Computed values

beta-carborundum, H-B pair (H_i–B_C), 3C polytype, charge 0, C2v symmetry, local vibrational mode: the highest of 3, mainly a stretch of B-H | DFT (r2SCAN) | harmonic frequency shift on replacing the defect's hydrogen with deuterium -680.6 cm⁻¹ | harmonic isotopic frequency ratio ω_H/ωD (D substituted for the H atom of the defect) 1.358 | harmonic vibrational frequency shift on substituting ¹⁰B for the defect's ¹¹B 10.1 cm⁻¹
hafnium zirconate (HfZrO4) in Pc, H-Ti pair (H_i–Ti_Hf), polar orthorhombic phase, Hf and Zr in alternate (001) planes, charge 0, C1 symmetry, local vibrational mode: the 3rd highest of 3, a bend or wag of H across its bond to O | DFT (r2SCAN) (remark: may lie within the host's longitudinal optical band) | harmonic wavenumber shift Δν for ¹⁸O-for-¹⁶O substitution at one oxygen atom 0.97 Å from the defect's hydrogen -3.2 cm⁻¹